Compound & Space group & Theory & Remark & Enthalpy of formation [eV per atom] \\
\hline
Hf2N4Sc3 & R-3m & AM05 & doubtful: it includes the strain energy of another functional's geometry & -1.99 \\
AlScSnZn & Pmmm & PBEsol & - & -0.41 \\